Calculated properties

La2BCl (space group No. 166) | DFT (PBEsol) | bulk modulus 56 GPa
Mo6Mn4CoPd (space group I4/mmm) | DFT (PBEsol) | lowest optical phonon at the zone centre (negative if imaginary) 93.23 cm⁻¹
CuAgCdSnSTe3 (space group No. 1) | DFT-LDA | formation energy -0.21 eV per atom
β-As2Te3, +1.6% biaxial strain in the (0001) plane | PET-OMAD-S+D3(BJ) (machine-learned potential) | lowest optical phonon at the zone centre (negative if imaginary) 63.86 cm⁻¹
Ag2ZrCl6 (space group No. 148) | HSE06+D3(BJ) | volume 23.9 Å³ per atom
ZrNb3C4 (space group No. 139) | SevenNet-l3i5 (machine-learned potential) | shear modulus (Hill average) 161.7 GPa | Young's modulus (Hill average) 404.7 GPa | elastic constant C11 581.1 GPa | elastic constant C12 120.0 GPa | elastic constant C13 111.3 GPa | elastic constant C33 592.9 GPa
YRhNi2 (space group No. 12) | PBEsol+DMFT | largest lasting moment of a d shell in the paramagnet 0.253 μB | largest instantaneous moment of a d shell 1.159 μB | mass enhancement of the quasiparticles 1.829
Sc2RuCo (space group No. 225) | RPA@r²SCAN | formation energy -0.42 eV per atom